Task: estimate the HSE06 hybrid DFT result for a (11$\bar{2}$0)-oriented surface of BiInO$_3$ (bismuth indate) (space group R3c) (8.8 Å thick layer).
Answer: specific surface energy 0.95 J/m^2

Task: estimate the DFT-LDA result for TiPdNiSn(110) surface (space group F$\bar{4}$3m) (4.4 Å thick layer) (remark: doubtful: it includes the strain energy of another functional's geometry).
Answer: specific surface energy 1.54 J/m^2